Compound; Method; Remark; Result
gas-phase reaction WF6(AsH3) → WF6 + AsH3; r2SCAN-D4//PBE0-D3(BJ); "this method missed its lab check; a ligand is only loosely held"; bond dissociation enthalpy at 298 K 0.1 kJ mol⁻¹
gas-phase reaction Pt(CO)3(PMe3) → Pt(CO)2(PMe3) + CO; ωB97M-V//PBE0-D3(BJ); not checked against measurements; "bond dissociation enthalpy at 298 K 60.3 kJ mol⁻¹; reaction Gibbs free energy at 298 K and 1 bar 10 kJ mol⁻¹; reaction Gibbs free energy at 500 K and 1 bar -25 kJ mol⁻¹; reaction Gibbs free energy at 700 K and 1 bar -59 kJ mol⁻¹"